Calculated properties

r2SCAN+rVV10 gives the band of the rock of CH2 bonded to C and Si (mixed with the rock of CH2 bonded to two C; one mode per cell) at the reacting site after the step O-H* + O-Si(nPr)Cl2* → (O)2Si(nPr)Cl* + HCl (earlier: Si(nPr)Cl3 binds at O-H and loses Cl as HCl) on amorphous SiO2 with a surface OH density of 4.1 nm⁻² (cell area 1.5 nm²) (remark: such values missed their lab check in r2SCAN+rVV10; one small patch, and a learned potential made the glass; the product may have lower forms; less sure, as it couples to atoms that were held) a harmonic vibrational frequency of 677 cm^-1 and an ω_harm (D in place of H) of 522 cm^-1.